DFT results

[SevenNet-l3i5+D3(BJ) (machine-learned potential)] Sc3H2FBr3I3 in Cm, monoclinic: G_H = 11.05 GPa, VRH-averaged elastic modulus E = 29.30 GPa, maximum zone-centre phonon frequency ω_max of the modelled cell = 970.1 1/cm, enthalpy of mixing ΔH_mix from the R3m end members ScHBrI and ScFBrI = -23.38 meV per atom, Poisson's ratio from the Hill-averaged bulk and shear moduli = 0.326
[GGA-PBEsol] Sr3PtO4 in I4/mmm, tetragonal: G_H = 39.83 GPa, VRH-averaged elastic modulus E = 106.0 GPa, c11 = 267.6 GPa, c12 = 137.7 GPa, c13 = 21.30 GPa
[SevenNet-l3i5 (machine-learned potential)] NaLi2F3 in Immm, orthorhombic: G_H = 23.53 GPa, VRH-averaged elastic modulus E = 61.09 GPa, Poisson's ratio from the Hill-averaged bulk and shear moduli = 0.298, polycrystalline P-wave velocity = 5.730 km/s, polycrystalline transverse sound velocity = 3.071 km/s, elastic-constant Debye temperature T_D = 467.6 K
[PET-OMat-S (machine-learned potential)] VCu2 in Immm, orthorhombic: G_H = 55.85 GPa, VRH-averaged elastic modulus E = 150.1 GPa, Poisson's ratio from the Hill-averaged bulk and shear moduli = 0.344, polycrystalline P-wave velocity = 5.402 km/s, polycrystalline transverse sound velocity = 2.634 km/s, elastic-constant Debye temperature T_D = 382.2 K